Relaxed structures from a DFT study of these cases:
- interstitial F in Ni2Al3 (P-3m1)
- off-center F on Al's site in Ni2Al3 (P-3m1)
- off-center F on Ni's site in Ni2Al3 (P-3m1)
- F at a vacancy of Ni near Ni on Al's site in Ni2Al3 (P-3m1)

They can include metastable forms and reference structures, such as a clean host or a free molecule. Learned potentials proposed many of the starting structures, and made any amorphous part.

A periodic cell (Al108FNi72), relaxed in r2SCAN:
181
Lattice="0 0 14.5981 0 13.878 4.866 -12.0187 6.939 -4.866" pbc="T T T"
Al -10.012 8.096 -3.155
Ni -8.01 4.626 -0.712
Ni -4.009 4.626 -0.712
Ni -10.015 8.086 -0.717
Ni -6.009 8.106 -0.72
Ni -8.046 11.568 -0.723
Ni -10.031 15.045 -0.725
Al 0.001 -0.001 0.001
Al -6.009 3.477 0.01
Al -2.003 3.47 0.003
Al -8.011 6.941 -0.011
Al -10.029 10.389 -0.034
Al -12.002 13.871 0.013
Al -10.013 17.347 0.007
Ni -4.003 2.32 0.723
Ni -10.017 5.785 0.707
Ni -6.009 5.776 0.712
Ni -7.968 9.264 0.727
Ni -9.966 12.723 0.708
Al -2.008 1.158 1.71
Al -8.021 4.63 1.713
Al -3.998 4.63 1.713
Al -0.009 4.619 1.703
Al -6.009 8.015 1.691
Al -10.022 8.096 1.702
Al -1.997 8.096 1.702
Al -8.135 11.47 1.697
Al -3.884 11.47 1.697
Al -12.001 11.563 1.707
F -6.009 13.377 1.671
Al -10 15.033 1.699
Al -6.009 15.234 1.718
Al -8.006 18.494 1.706
Ni -6.009 10.329 2.521
Al -4 2.317 3.159
Al -0.002 2.309 3.15
Al -10.019 5.784 3.154
Al -6.009 5.767 3.162
Al -2 5.784 3.154
Al -8.067 9.169 3.19
Al -3.952 9.169 3.19
Al -10.015 12.736 3.158
Al -12.012 16.19 3.153
Al -8.028 16.189 3.169
Al -10.011 19.654 3.15
Al -6.009 12.689 3.317
Ni -7.97 11.536 4.116
Ni -4.049 11.536 4.116
Ni -12.017 18.505 4.149
Ni -1.998 1.156 4.151
Ni -4.004 4.625 4.156
Ni 0 4.626 4.152
Ni -10.028 8.086 4.161
Ni -6.009 8.122 4.151
Ni -1.991 8.086 4.161
Ni -12.016 11.567 4.154
Ni -0.003 11.567 4.154
Ni -10.016 15.032 4.153
Ni -2.002 15.032 4.153
Ni -6.009 15.066 4.198
Al -6.009 3.474 4.868
Al -2 3.471 4.87
Al -8.017 6.93 4.881
Al -4.002 6.93 4.881
Al -10.016 10.409 4.861
Al -2.003 10.409 4.861
Al -8.01 13.884 4.871
Al -4.008 13.884 4.871
Al -10.016 17.348 4.869
Al -6.009 10.391 5.019
Ni -4.004 2.32 5.572
Ni -0.002 2.308 5.571
Ni -6.009 5.793 5.577
Ni -1.991 5.784 5.578
Ni -8.027 9.245 5.601
Ni -3.991 9.245 5.601
Ni -0.001 9.25 5.574
Ni -10.008 12.72 5.572
Ni -6.009 12.735 5.647
Ni -2.011 12.72 5.572
Ni -12.016 16.186 5.577
Ni -8.016 16.198 5.589
Al -8.019 4.644 6.572
Al -3.999 4.644 6.572
Al -10.028 8.094 6.585
Al -6.009 8.083 6.589
Al -1.991 8.094 6.585
Al -12.017 11.559 6.574
Al -8.025 11.573 6.583
Al -3.993 11.573 6.583
Al -0.002 11.559 6.574
Al -10.011 15.036 6.576
Al -6.009 15.049 6.602
Al -12.01 18.497 6.569
Al 0 2.316 8.015
Al -3.993 2.35 7.999
Al -6.009 5.794 8.02
Al -1.991 5.781 8.02
Al -8.013 9.256 8.03
Al -4.005 9.256 8.03
Al -10.016 12.722 8.02
Al -6.009 12.721 8.05
Al -2.002 12.722 8.02
Al -12.016 16.187 8.016
Al -8.019 16.195 8.025
Ni -1.988 1.167 9.007
Ni -8.023 4.637 9.015
Ni -3.996 4.637 9.015
Ni -10.017 8.097 9.024
Ni -6.009 8.098 9.023
Ni -2.002 8.097 9.024
Ni -8.017 11.566 9.026
Ni -4.002 11.566 9.026
Ni -10.021 15.034 9.017
Ni -6.009 15.042 9.028
Ni -8.015 18.503 9.022
Al -6.009 3.514 9.683
Al -2.005 3.469 9.739
Al -8.016 6.943 9.736
Al -4.003 6.943 9.736
Al -0.001 6.938 9.734
Al -10.02 10.408 9.733
Al -6.009 10.413 9.739
Al -1.999 10.408 9.733
Al -8.013 13.882 9.735
Al -4.005 13.882 9.735
Al -0.001 13.874 9.734
Al -10.018 17.349 9.736
Ni 0.001 2.311 10.44
Ni -6.009 5.796 10.441
Ni -2 5.782 10.444
Ni -8.012 9.256 10.446
Ni -4.006 9.256 10.446
Ni -10.016 12.72 10.438
Ni -2.003 12.72 10.438
Ni -12.016 16.186 10.437
Ni -8.015 16.198 10.438
Ni -10.028 19.662 10.444
Ni -6.009 12.725 10.46
Al -4.012 4.616 11.439
Al -6.009 8.103 11.444
Al -2.007 8.096 11.443
Al -8.002 11.576 11.449
Al -4.017 11.576 11.449
Al -10.014 15.033 11.439
Al -6.009 15.027 11.44
Al -2.005 15.033 11.439
Al -3.99 2.311 12.901
Al -0.007 2.312 12.885
Al -6.009 5.783 12.882
Al -2.008 5.776 12.882
Al -8.009 9.258 12.887
Al -4.01 9.258 12.887
Al -10.049 12.715 12.871
Al -1.97 12.715 12.871
Al -8.026 16.228 12.865
Al -10.027 19.659 12.886
Al -6.009 12.731 12.958
Ni -6.009 15.116 13.832
Ni -0.002 4.627 13.881
Ni -2.004 8.086 13.881
Ni -3.973 11.568 13.875
Ni 0 11.565 13.884
Al -8.009 13.892 14.425
Al -4.009 13.892 14.425
Al -4.007 6.941 14.588
Al 0.001 6.935 14.6
Al -1.99 10.389 14.564
Al -6.009 10.495 14.563
Al -0.016 13.871 14.611
Ni -0.003 2.308 15.31
Ni -2.002 5.785 15.305
Ni -4.051 9.264 15.325
Ni -2.053 12.723 15.307
Ni -7.994 16.168 15.295
Ni -4.025 16.168 15.295
Ni -10.018 19.66 15.31
Al -0.018 11.563 16.305
Al -2.019 15.033 16.297
Al 0 9.255 17.747
Al -2.003 12.736 17.756

A periodic cell (Al107FNi72), relaxed in r2SCAN:
180
Lattice="0 0 14.5981 0 13.878 4.866 -12.0187 6.939 -4.866" pbc="T T T"
Al -10.119 8.036 -3.303
Al -10 5.789 -1.719
Al -12.005 9.262 -1.719
Ni -4.017 4.633 -0.707
Ni -10.029 8.088 -0.742
Ni -6.011 8.096 -0.709
Ni -8.012 11.563 -0.709
Ni -10.015 15.021 -0.707
Al -2.032 3.484 0.035
Al -8.016 6.939 -0.006
Al -10.018 10.405 -0.006
Al -10.018 17.315 0.035
Ni -6.012 5.78 0.713
Ni -8.01 9.254 0.693
Ni -10.019 12.72 0.713
Al -1.943 1.126 1.696
Al -4.017 4.623 1.717
Al -0.03 4.639 1.72
Al -10.02 8.093 1.674
Al -6.003 8.095 1.705
Al -1.999 8.1 1.713
Al -8.01 11.571 1.705
Al -3.983 11.578 1.72
Al -10.023 15.027 1.717
Al -6.003 15.036 1.713
Al -8.016 18.472 1.72
Al -12.015 18.571 1.696
Al -8.005 9.256 3.126
Al -6.01 5.786 3.156
Al -2.014 5.788 3.16
Al -3.997 9.259 3.153
Al -10.012 12.719 3.156
Al -5.999 12.726 3.153
Al -8.014 16.179 3.16
Ni -10.012 8.097 4.07
Ni -5.999 8.1 4.141
Ni -8.003 11.572 4.141
Ni -1.998 1.156 4.152
Ni -8.019 4.63 4.163
Ni -4.011 4.626 4.157
Ni -0.004 4.632 4.162
Ni -2.004 8.097 4.157
Ni -0.004 11.546 4.159
Ni -3.996 11.571 4.151
Ni -10.018 15.031 4.157
Ni -6.008 15.033 4.157
Ni -2.021 15.04 4.159
Ni -12.017 18.509 4.152
Ni -8.01 18.498 4.162
Al -8.004 6.945 4.848
Al -10.006 10.413 4.848
Al 0 0 4.854
Al -2.006 3.471 4.865
Al -4.006 6.941 4.864
Al -0.004 6.941 4.869
Al -5.993 10.418 4.854
Al -2.001 10.416 4.877
Al -8.011 13.877 4.864
Al -3.999 13.876 4.877
Al -10.016 17.344 4.865
Al -6.009 17.343 4.869
Ni -7.983 9.269 5.531
Ni -4.008 2.313 5.575
Ni -0.006 2.316 5.571
Ni -10.026 5.798 5.613
Ni -6.011 5.781 5.58
Ni -2.005 5.782 5.582
Ni -12.011 9.235 5.613
Ni -0.007 9.246 5.586
Ni -4.005 9.256 5.579
Ni -10.018 12.72 5.58
Ni -6.006 12.72 5.579
Ni -1.966 12.743 5.576
Ni -8.014 16.189 5.582
Ni -4.015 16.188 5.586
Ni -10.016 19.654 5.571
Al -10.046 8.078 6.37
Al -2.003 1.158 6.574
Al -8.014 4.643 6.583
Al -4.013 4.63 6.581
Al -0.002 4.626 6.581
Al -6.009 8.084 6.563
Al -2.006 8.096 6.583
Al -12.005 11.555 6.583
Al -8.022 11.571 6.563
Al -3.987 11.576 6.573
Al -10.015 15.027 6.581
Al -6.01 15.032 6.583
Al -12.017 18.504 6.574
Al -8.014 18.503 6.581
Al -4.009 2.317 8.018
Al -0.002 2.315 8.02
Al -6.026 5.791 8.033
Al -2.008 5.781 8.024
F -9.526 8.378 8.039
Al -7.887 9.324 8.011
Al -4.021 9.254 8.022
Al -0.002 9.271 8.014
Al -10.016 12.703 8.033
Al -6.015 12.708 8.022
Al -2.006 12.72 8.025
Al -12.017 16.187 8.018
Al -8.016 16.188 8.024
Al -3.991 16.18 8.014
Al -10.015 19.658 8.02
Ni -2.003 1.161 9.019
Ni -4.008 4.625 9.023
Ni 0 4.618 9.029
Ni -8.035 4.66 9.019
Ni -6.053 8.095 9.03
Ni -2.007 8.095 9.022
Ni -12 11.528 9.019
Ni -8.035 11.527 9.03
Ni -4.001 11.568 9.022
Ni -10.017 15.033 9.023
Ni -6.011 15.031 9.022
Ni -12.015 18.502 9.019
Ni -11.93 6.99 9.645
Al -6.024 3.477 9.721
Al -2.004 3.468 9.74
Al -4.015 6.941 9.725
Al -0.003 6.938 9.727
Al -2.001 10.409 9.731
Al -8.015 13.869 9.725
Al -4.005 13.88 9.731
Al -10.017 17.348 9.74
Al -6.012 17.345 9.727
Al -5.986 10.422 9.772
Al -8.014 6.934 9.907
Al -10.021 10.41 9.907
Ni -4.017 2.319 10.438
Ni -2.004 5.779 10.446
Ni -4 9.249 10.445
Ni -0.001 9.251 10.441
Ni -6.009 12.728 10.445
Ni -2.001 12.723 10.446
Ni -8.016 16.192 10.446
Ni -5.996 5.772 10.456
Ni -7.969 9.277 10.479
Ni -10.018 12.738 10.456
Al -4.006 4.624 11.449
Al -2.002 8.086 11.444
Al -3.998 11.57 11.446
Al -10.017 15.036 11.449
Al -6.017 15.04 11.444
Al -5.985 8.105 11.461
Al -7.992 11.582 11.461
Al -4.002 2.315 12.895
Al -0.148 2.299 12.922
Al -6.018 5.782 12.888
Al -1.994 5.767 12.89
Al -8.059 9.225 12.868
Al -3.996 9.255 12.891
Al -10.02 12.714 12.888
Al -6.001 12.729 12.891
Al -2.003 12.722 12.886
Al -12.015 16.194 12.895
Al -8.022 16.206 12.89
Al -10.102 19.539 12.922
Ni -2 8.089 13.886
Ni -4.001 11.568 13.889
Ni -6.014 15.041 13.886
Al -4.01 6.942 14.594
Al -0.001 6.923 14.587
Al -6.007 10.41 14.592
Al -2.003 10.404 14.588
Al -8.011 13.873 14.594
Al -4.01 13.881 14.588
Al -0.015 13.87 14.569
Ni -0.034 2.337 15.312
Ni -2.01 5.793 15.313
Ni -0.001 9.24 15.304
Ni -4.004 9.255 15.309
Ni -6.005 12.722 15.309
Ni -2.001 12.722 15.314
Ni -8.007 16.18 15.313
Ni -10.012 19.619 15.312
Al -0.034 11.537 16.296
Al -2.044 15.019 16.296
Al -1.928 12.765 17.782

A periodic cell (Al107FNi72), relaxed in r2SCAN:
180
Lattice="0 0 14.5981 0 13.878 4.866 -12.0187 6.939 -4.866" pbc="T T T"
Al -10.136 8.165 -3.102
Al -12.017 11.422 -3.086
Al -9.973 5.758 -1.736
Ni -12.012 9.248 -1.636
Ni -4.006 4.626 -0.713
Ni -9.911 8.035 -0.738
Ni -5.994 8.096 -0.714
Ni -8.024 11.562 -0.725
Ni -12.017 11.651 -0.689
Ni -10.007 15.052 -0.719
Al -12.016 7.032 -0.313
Al -10.095 10.359 -0.313
Al -7.975 6.917 -0.013
Al -3.997 6.938 0.007
Al -6.026 10.405 0.003
Al -8.022 13.868 0.005
Al -10.012 17.356 0.006
Ni -3.999 2.309 0.713
Ni -10.052 5.828 0.696
Ni -5.995 5.774 0.71
Ni -8.07 9.261 0.696
Ni -10.024 12.681 0.699
Al -8.025 4.638 1.706
Al -3.99 4.617 1.714
Al -9.927 8.044 1.708
Al -6.026 8.101 1.706
Al -2.007 8.107 1.705
F -11.588 9.004 1.671
Al -8.033 11.545 1.691
Al -4.012 11.568 1.707
Al -10.025 15.021 1.703
Al -6.01 15.028 1.709
Al -7.998 18.49 1.704
Al -1.878 1.226 1.78
Al -6.001 5.778 3.149
Al -1.998 5.812 3.139
Al -4.014 9.254 3.149
Al -6.015 12.718 3.149
Al -8.021 9.259 3.16
Al -9.977 12.722 3.162
Al -8.017 16.183 3.151
Ni -8.011 4.628 4.149
Ni -3.987 4.615 4.149
Ni -6.01 8.093 4.149
Ni -2.012 8.112 4.146
Ni -9.997 8.085 4.189
Ni -8.011 11.564 4.151
Ni -4.009 11.568 4.152
Ni -0.001 11.564 4.151
Ni -10.016 15.04 4.151
Ni -6.008 15.031 4.153
Ni -2.011 15.03 4.174
Ni -8.005 18.491 4.152
Al -1.903 3.412 4.632
Al -0.001 6.986 4.823
Al -5.998 3.469 4.862
Al -8.003 6.934 4.872
Al -4 6.93 4.862
Al -10.007 10.406 4.883
Al -6.008 10.405 4.864
Al -2.008 10.419 4.872
Al -8.014 13.881 4.873
Al -4.003 13.88 4.897
Al -6.004 17.34 4.873
Al -10.021 17.364 4.869
Ni -3.974 2.326 5.57
Ni -1.998 5.748 5.57
Ni -6.006 5.78 5.573
Ni -8.005 9.249 5.586
Ni -4.004 9.244 5.572
Ni -0.001 9.269 5.572
Ni -10.021 12.721 5.576
Ni -6.015 12.718 5.573
Ni -2.004 12.731 5.577
Ni -8.019 16.196 5.575
Ni -12.016 9.251 5.658
Al -8.005 4.621 6.575
Al -3.995 4.619 6.559
Al -0.003 4.853 6.585
Al -10.006 8.09 6.601
Al -6.002 8.092 6.575
Al -1.994 8.083 6.569
Al -12.017 11.573 6.582
Al -8.017 11.56 6.577
Al -4.021 11.553 6.568
Al -0.001 11.585 6.577
Al -10.021 15.038 6.573
Al -6.021 15.032 6.571
Al -12.012 18.531 6.557
Al -4.034 2.348 8.032
Al -10.008 5.779 8.026
Al -6.007 5.781 8.018
Al -2.047 5.789 8.032
Al -8.006 9.247 8.026
Al -4.001 9.243 8.017
Al 0 9.263 8.013
Al -10.021 12.727 8.023
Al -6.023 12.715 8.013
Al -2.045 12.703 8
Al -8.018 16.197 8.015
Al -4.029 16.171 8.005
Al -10.026 19.665 8.026
Al -0.028 2.329 8.226
Ni -1.995 1.166 8.99
Ni -8.009 4.628 9.02
Ni -4.01 4.628 9.021
Ni -0.005 4.614 8.99
Ni -10.008 8.091 9.04
Ni -6.009 8.092 9.02
Ni -2.002 8.103 9.018
Ni -4.017 11.549 9.013
Ni -8.012 11.567 9.017
Ni -0.003 11.577 9.007
Ni -10.02 15.036 9.018
Ni -6.028 15.034 9.012
Ni -2.077 14.99 9.043
Ni -12.017 18.503 9.017
Al -4.005 6.945 9.74
Al 0.001 6.94 9.714
Al -10.012 10.41 9.719
Al -6.015 10.401 9.739
Al -1.999 10.421 9.737
Al -8.024 13.877 9.738
Al -4.048 13.855 9.689
Al -10.012 17.349 9.73
Al -12.012 20.811 9.749
Al -2.016 3.477 9.766
Al -8.015 6.94 9.761
Ni -10.014 5.788 10.441
Ni -6.004 5.779 10.443
Ni -1.998 5.785 10.444
Ni -8.017 9.248 10.441
Ni -4 9.259 10.441
Ni 0.001 9.254 10.436
Ni -10.024 12.718 10.443
Ni -6.025 12.713 10.438
Ni -1.973 12.749 10.431
Ni -8.004 16.193 10.438
Ni -10.009 19.655 10.452
Al -4.004 4.625 11.447
Al -5.99 8.089 11.437
Al -1.998 8.1 11.441
Al -8.03 11.555 11.443
Al -3.999 11.58 11.435
Al -5.994 15.033 11.435
Al -10.013 15.053 11.434
Al -12.017 18.511 11.443
Al -2.202 14.924 11.451
Al -0.003 2.315 12.906
Al -6 5.777 12.885
Al -1.998 5.786 12.89
Al -7.969 9.227 12.862
Al -4.001 9.26 12.883
Al 0 9.259 12.881
Al -6.019 12.716 12.879
Al -1.985 12.688 12.894
Al -10.02 12.767 12.866
Al -8.002 16.19 12.883
Ni 0 4.635 13.906
Ni -2 8.096 13.885
Ni -4.011 11.563 13.883
Ni -6.015 15.03 13.884
Al -2.006 3.471 14.591
Al 0 6.935 14.629
Al -2.007 10.408 14.605
Al -4.007 13.877 14.58
Al -6.014 17.344 14.606
Ni 0 2.313 15.269
Ni -1.996 5.778 15.311
Ni -4.014 9.255 15.307
Ni 0 9.259 15.305
Ni -6.01 12.72 15.302
Ni -2.005 12.726 15.308
Ni -8.016 16.182 15.307
Ni -4.006 16.185 15.31
Al -2.009 15.029 16.314
Al -0.001 9.267 17.746
Al -2.01 12.723 17.755
Al -4.007 16.184 17.756
Al 0 13.874 19.451

A periodic cell (Al107FNi72), relaxed in r2SCAN:
180
Lattice="0 0 14.5981 0 13.878 4.866 -12.0187 6.939 -4.866" pbc="T T T"
Al -10.13 8.148 -3.117
Al -9.993 5.794 -1.71
Ni -11.86 9.31 -1.748
Ni -8.007 4.624 -0.713
Ni -4.01 4.635 -0.726
Ni -10.005 8.071 -0.688
Ni -6.005 8.09 -0.71
Ni -8.013 11.562 -0.712
Ni -10.019 15.036 -0.713
Al -10.033 10.395 -0.115
Al -6.012 3.471 -0.01
Al -8.014 6.936 0.01
Al -3.999 6.936 0.004
Al -6.013 10.404 -0.001
Al -8.018 13.873 -0.002
Ni -4.025 2.334 0.673
Ni -6.005 5.78 0.711
Ni -11.985 9.278 0.714
Ni -8.019 9.252 0.708
Ni -10.016 12.714 0.707
Ni -12.017 16.19 0.708
Al -1.794 1.169 1.588
Al -8.016 4.629 1.711
Al -3.986 4.625 1.7
Al -10.023 8.101 1.716
Al -6.01 8.093 1.712
Al -2.003 8.092 1.715
Al -11.999 11.57 1.724
Al -8.024 11.555 1.705
Al -4.008 11.565 1.709
Al -10.022 15.035 1.71
Al -6.014 15.03 1.706
Al -11.967 18.51 1.696
Al -8.009 18.501 1.71
Al -0.006 4.488 1.755
Al -10.016 5.788 3.15
Al -5.995 5.768 3.155
Al -1.988 5.772 3.16
Al -8.01 9.249 3.152
Al -4.002 9.252 3.155
Al -10.008 12.728 3.155
Al -6.011 12.722 3.151
Al -8.018 16.19 3.152
Ni -0.001 11.56 4.147
Ni -6.014 15.032 4.144
Ni -2.012 15.031 4.105
Ni -8.017 4.63 4.154
Ni -3.979 4.584 4.16
Ni -0.023 4.625 4.18
Ni -10.014 8.097 4.156
Ni -6.003 8.092 4.153
Ni -2.002 8.102 4.157
Ni -12.015 11.566 4.158
Ni -8.011 11.565 4.152
Ni -4.003 11.572 4.157
Ni -10.018 15.042 4.155
Al -0.05 0.087 4.779
Al -1.972 3.438 4.925
Al -6.032 3.484 4.903
Al -8.01 6.941 4.859
Al -3.999 6.927 4.857
Al -0.001 6.933 4.865
Al -10.013 10.409 4.861
Al -6.009 10.406 4.854
Al -2.002 10.418 4.884
Al -12.015 13.879 4.86
Al -8.014 13.88 4.861
Al -4 13.89 4.885
Al -10.017 17.357 4.867
Ni -4.05 2.347 5.613
Ni -10.014 5.783 5.574
Ni -6.007 5.79 5.577
Ni -2.004 5.789 5.586
Ni -4.004 9.25 5.577
Ni -12.016 9.255 5.565
Ni -8.009 9.252 5.575
Ni -10.013 12.723 5.576
Ni -6.01 12.722 5.577
Ni -1.983 12.746 5.61
Ni -12.01 16.187 5.583
Ni -8.012 16.193 5.578
Ni -10.032 19.665 5.574
Al -1.986 1.167 6.492
Al -8.015 4.63 6.576
Al -4.009 4.641 6.589
Al -10.009 8.095 6.573
Al -6 8.101 6.577
Al -2.002 8.095 6.581
Al -12.016 11.574 6.575
Al -8.01 11.566 6.579
Al -4.041 11.564 6.566
Al -10.009 15.036 6.579
Al -6.015 15.026 6.563
Al -12.014 18.522 6.576
Al -3.991 2.303 8.017
Al -0.014 2.307 8.006
Al -10.001 5.783 8.016
Al -6.015 5.79 8.023
Al -1.998 5.781 8.021
Al -8.005 9.249 8.02
Al -12.017 9.259 7.99
Al -3.995 9.264 8.026
Al -0.009 9.269 8.024
Al -1.999 12.494 8.005
Al -10.016 12.727 8.022
Al -6.003 12.733 8.033
F -2.565 15.218 8.041
Al -12.017 16.192 8.021
Al -8.001 16.189 8.024
Al -4.138 16.249 8.005
Ni -2.003 1.155 9.003
Ni -8.013 4.631 9.021
Ni -4.005 4.628 9.023
Ni -10.001 8.096 9.016
Ni -6.007 8.099 9.023
Ni -2.001 8.092 9.025
Ni -8.009 11.567 9.02
Ni -3.995 11.591 9.026
Ni 0 11.59 9.021
Ni -10.016 15.033 9.023
Ni -5.975 15.034 9.032
Al 0 0.002 9.723
Al -6.011 3.47 9.727
Al -2.002 3.469 9.727
Al -11.996 6.927 9.65
Al -4.005 6.939 9.728
Al -10.007 10.413 9.708
Al -6.008 10.409 9.728
Al -8.011 13.878 9.73
Al -10.017 17.348 9.728
Al -8.014 6.946 9.757
Al -1.998 10.383 9.79
Al -12.016 13.868 9.757
Al -4.01 13.879 9.895
Ni -4.011 2.315 10.435
Ni -10.012 5.793 10.444
Ni -6.008 5.783 10.442
Ni -2 5.785 10.443
Ni -4.009 9.248 10.449
Ni -12.008 9.252 10.365
Ni -8.022 9.252 10.446
Ni -10.021 12.712 10.447
Ni -1.993 12.716 10.419
Ni -8.019 16.188 10.445
Ni -6.026 12.708 10.455
Al -4.003 4.629 11.439
Al -6.008 8.097 11.443
Al -1.998 8.086 11.449
Al -10.016 15.033 11.443
Al -4.009 11.541 11.454
Al -8.027 11.556 11.45
Al -6.037 15.042 11.46
Al -6.011 5.787 12.884
Al -1.998 5.782 12.89
Al -8.009 9.228 12.881
Al -4.003 9.24 12.893
Al -10.036 12.728 12.881
Al -6.012 12.718 12.886
Al -2.004 12.743 12.868
Al -8.024 16.196 12.891
Ni 0.001 4.632 13.888
Ni -1.998 8.09 13.892
Ni -4.005 11.563 13.886
Ni -0.001 11.569 13.884
Ni -6.015 15.033 13.889
Al -2.012 3.471 14.576
Al -2.002 10.406 14.594
Al -4.008 13.877 14.588
Al -10.011 17.35 14.591
Ni -1.993 5.772 15.317
Ni -4.006 9.252 15.311
Ni 0.001 9.252 15.308
Ni -6.011 12.718 15.307
Ni -2.004 12.717 15.3
Ni -8.013 16.188 15.309
Al 0 11.57 16.307
Al -2.007 15.029 16.285
Al -4.013 16.188 17.733
Al -0.003 9.251 17.75
Al -2.014 12.719 17.753
